| crystal | case | functional | remark | thermodynamic charge-state transition energy (+1/0) measured from the valence band top of amorphous Si₃N₄ [eV] |
|---|---|---|---|---|
| O vacancy near the interface of SiO₂ on Si₃N₄ | distance from interface 1 into the amorphous Si₃N₄: 0.2 Å | HISS | one site in one model; one charge is only metastable; the glass itself may hold the carrier; the defect moves or rebonds away from this site; the same calculation in HSE06 missed its lab check | -0.49 |